an O vacancy near the interface of amorphous La2O3 on amorphous SiO2, 4.1 Å into the amorphous La2O3 from interface 1, at a site bonded to 4 La
functional: HSE06
remark: one site in one model; a nearby site is lower; a lower state of another sort isn't counted; a lower structure may be missing; this method missed its lab check
(+2/+1) charge transition level above the VBM of amorphous La2O3: 3.28 eV
EC − Et (+2/+1, a-La2O3): 1.45 eV
(+2/+1) charge transition level above the VBM of amorphous SiO2: 5.40 eV
EC − Et (+2/+1, a-SiO2): 2.07 eV

V_O near the a-La2O3/a-HfO2 interface, at a depth of 5.4 Å in amorphous HfO2 from interface 1, 3-fold coordinated by Hf
functional: HSE06
remark: one site in one model; the glass itself may hold the carrier; not converged with the cell's size; a lower structure may be missing; this method missed its lab check
(+2/0) charge transition level above the VBM of amorphous La2O3: 3.86 eV
EC − Et (+2/0, a-La2O3): 0.86 eV
(+2/0) charge transition level above the VBM of amorphous HfO2: 4.54 eV
EC − Et (+2/0, a-HfO2): 1.02 eV